First-principles data

rev-vdW-DF2 gives orthorhombic CdHg2Te4Zn (space group No. 38) an E_mix (ref. Cd3ZnTe4 and Hg3ZnTe4, both Amm2) of 1.509 meV atom⁻¹.